DFT results

With RPBE//r2SCAN+rVV10, we obtain for the reaction 1/2 S2(g) → S(surface) on initially bare RuAl(110), after adsorbing 1.0 S per nm² (1.00 nm² cell) (remark: r2SCAN+rVV10 missed its lab check; r2SCAN+rVV10's magnetism here may be an artefact) an integral reaction energy at this coverage, averaged from zero coverage of -2.40 eV.